First-principles data

DFT-r2SCAN run on samarium tungsten nitride SmWN₃ in Pna2₁, (100) slab (remark: 4f levels left out) finished: valence band maximum below the vacuum level = 5.37 eV